Simulation summary

1. underdense amorphous InGaZnO4 of density 4.75 g/cm³, H atom (of a hydroxyl; nearest O at 0.992 and 1.80 Å; its O has Ga at 1.92 Å (which has 4 O), In at 2.21 Å (5 O)) at interstitial H (charge -1; as a hydroxyl; nearest metals Ga at 2.5 Å, Zn at 2.7 Å, In at 2.8 Å, In at 3.1 Å and In at 3.1 Å): LAK on r²SCAN geometries (remark: such values missed their lab check, which had only other elements; a learned potential made the glass; metals trap two of the electrons, and in HSE06 such forms are almost never as stable as charge +1; includes a lasting rearrangement of the glass) ²H QCC (C_Q) 0.215 MHz, electric field gradient asymmetry parameter 0.09